## CuHfTiBi3 (space group #25)
r²SCAN results
remark: doubtful: it includes the strain energy of another functional's geometry
formation energy: -0.04 eV/atom

## Co2Mg11 (space group I-43m)
AM05 results
remark: doubtful: it includes the strain energy of another functional's geometry
formation energy: 0.09 eV/atom

## LiBiTi2O6 (space group Pmm2)
rSCAN results
remark: doubtful: it includes the strain energy of another functional's geometry
formation energy: -2.64 eV/atom

## CsMoO3 (space group #221)
LAK results
remark: doubtful: it includes the strain energy of another functional's geometry
formation energy: -1.94 eV/atom

## Sn2S3Se (space group #156)
PBE+D3(BJ) results
formation energy: -0.48 eV/atom

## Cs2CoSiO4 (space group Cmc21)
PBE+U results
formation energy: -2.32 eV/atom

## InGa2As3 (space group I-4m2)
PET-OMat-S (machine-learned potential) results
formation energy: -0.28 eV/atom

## titanium monoxide (space group #187)
MACE-MPA-0 (machine-learned potential) results
formation energy: -2.45 eV/atom
lab value: TiO (phase not stated): formation enthalpy -519.7 kJ/mol (298 K)

## Pb2HfTiO6 (space group Amm2)
SevenNet-l3i5 (machine-learned potential) results
formation energy: -2.43 eV/atom

## ZrSiC2 (space group #156)
PBE results
remark: doubtful: it includes the strain energy of another functional's geometry
formation energy: -0.06 eV/atom

## Ga2Al2PAs3 (space group #8)
PBE+D4 results
remark: doubtful: it includes the strain energy of another functional's geometry
formation energy: -0.38 eV/atom

## LaYAl2O6 (space group #6)
PBE results
formation energy: -3.06 eV/atom

## sodium arsenide (space group #194)
PET-OMAD-S (machine-learned potential) results
formation energy: -0.40 eV/atom
lab value: formation enthalpy -205 kJ/mol (single crystal, 298.15 K)

## K4BiPCl12 (space group #166)
PBEsol results
formation energy: -1.34 eV/atom

## AlBNAs (space group #160)
PBEsol results
formation energy: -0.61 eV/atom

## molybdenum monocarbide (space group #194)
LDA results
remark: doubtful: it includes the strain energy of another functional's geometry
formation energy: -0.05 eV/atom
lab value: MoC (phase not stated): formation enthalpy -2 kcal/mol (298 K)

## LuAg2 (space group #139)
r²SCAN results
remark: doubtful: it includes the strain energy of another functional's geometry
formation energy: -0.33 eV/atom

## NbMoS3Se (space group #156)
MACE-MPA-0 (machine-learned potential) results
remark: doubtful: it includes the strain energy of another functional's geometry
formation energy: -0.86 eV/atom

## CoCu2Sn (space group #123)
LDA results
remark: doubtful: it includes the strain energy of another functional's geometry
formation energy: 0.08 eV/atom

## Ga2NP (space group R3m)
r²SCAN results
remark: doubtful: it includes the strain energy of another functional's geometry
formation energy: -0.31 eV/atom

## CaZnGeSb2 (space group P-6m2)
r²SCAN results
formation energy: -0.31 eV/atom

## cubic calcium titanium oxide (space group #221)
PBEsol results
formation energy: -3.22 eV/atom
lab value: CaTiO3 (Pnma): formation enthalpy -3.4422 eV/atom (298 K)

## TaNbCo6 (space group #187)
PET-OMat-S (machine-learned potential) results
formation energy: -0.21 eV/atom

## Cd2NiH4 (space group Cmmm)
PBE results
remark: doubtful: it includes the strain energy of another functional's geometry
formation energy: 0.19 eV/atom